Calculated properties

amorphous In-Ga-Zn oxide (In:Ga:Zn = 5:1:6), metal atom (of those within 4 Å) whose 1s level changes most at an O vacancy (charge +2); HSE06 ΔSCF on r2SCAN geometries (remark: not checked against measurements; a learned potential made the glass; some sites aren't minima in HSE06; some sites include a lasting rearrangement of the glass); scatter (1σ) of the core-level In 3d binding-energy shift (over 14 sites where that is In): 0.26 eV
amorphous In-Ga-Zn oxide (In:Ga:Zn = 4:2:3), metal atom (of those within 4 Å) whose 1s level changes most at an O vacancy (charge +2); r2SCAN ΔSCF (remark: not checked against measurements; a learned potential made the glass; some sites include a lasting rearrangement of the glass); scatter (1σ) of the core-level In 3d binding-energy shift (over 11 sites where that is In): 0.22 eV
amorphous InGaZnO_x (In/Ga/Zn molar ratio 10/1/1), metal with a share of the trapped electrons at interstitial H (charge -1; with two electrons trapped on metals); r2SCAN ΔSCF (remark: not checked against measurements; a learned potential made the glass; most sites may ionize in a larger cell; some sites aren't minima in HSE06; most sites include a lasting rearrangement of the glass; most sites are probably less stable than at charge +1); scatter (1σ) of the core-level In 3d binding-energy shift (over 43 sites where that is In): 0.20 eV